DFT results

We ran DFT (PBE) on Al₆CrHf in Cmmm and found that its volume is 16 Å³/atom.
When AsNbV in P6̄2m is calculated with DFT (r2SCAN), the spin polarisation of the current, negative for the minority spin is 0.0 %, the lowest plasma frequency of any direction is 1.64 eV, the highest plasma frequency of any direction is 2.24 eV, the resistivity times mean free path is 33.3 10⁻¹⁶ Ω m², the resistivity times mean free path, along the best axis is 22.2 10⁻¹⁶ Ω m² and the resistivity times mean free path, along the worst axis is 44.5 10⁻¹⁶ Ω m².
We ran r²SCAN+rVV10 on Se₄Sn₂Sr in Ama2 and found that its calculated band gap is 1.0 eV.
When CuH₃La in Pm3̄m is calculated with DFT (r2SCAN), the calculated band gap is 0.0 eV.
We ran DFT (PBEsol) on rock-salt AsSn and found that its logarithmic mean energy of the phonons that couple is 13.8 meV, its London penetration depth without defects is 27 nm, its coherence length without defects is 1931 nm and its product of λ and the phonons' mean square energy is 104 meV².
We ran r²SCAN+U on Cs₂F₆Ni in Fm3̄m and found that its net moment is 0.0 μB/atom.
We ran r²SCAN, from the optical spectrum on In₂Sn₂Te₅ in P3̄m1 and found that its plasma energy of the free electrons is 1.53 eV.
When WC-type HfS is calculated with DFT (r2SCAN), the energy of formation is -1.7 eV/atom.